| Formula | Method | Remark | Bond cleavage energy at 0 K [eV] |
|---|---|---|---|
| gas-phase dissociation BCl(OEt) → B(OEt) + Cl | r2SCAN-D4//ωB97X-D3(BJ) | not checked against measurements | 3.54 |
| bond scission in a free SiF(OH) molecule to form SiF and OH | PBE0-D3(BJ)//ωB97X-D3(BJ) | not checked against measurements | 5.32 |
| ReH + H channel of gas-phase ReH$_{2}$ dissociation | r2SCAN-D4//ωB97X-D3(BJ) | not checked against measurements; a ground state's spin is unsure | 2.85 |
| gas-phase dissociation Si(NMe2)(OH) → Si(OH) + NMe2 | r2SCAN-D4//ωB97X-D3(BJ) | not checked against measurements | 3.78 |